Calculated properties

With r2SCAN+rVV10//rev-vdW-DF2, we obtain for cyclo[C(CHCH)CH(O)CHCHCHCH]* + O* → cyclo[C(CHC)CH(O)CHCHCHCH]* + OH* on Ru(10-11) (remark: not checked against measurements) a reaction energy at infinite separation of the adsorbed species of 0.11 eV.

With RPBE//rev-vdW-DF2, we obtain for the decomposition step of surface-bound cyclic CH2CH2CH2CHCH to cyclic CH2CH2CHCHCH plus adsorbed H on Mo(110) (remark: not checked against measurements) a reaction energy at infinite separation of the adsorbed species of -0.13 eV.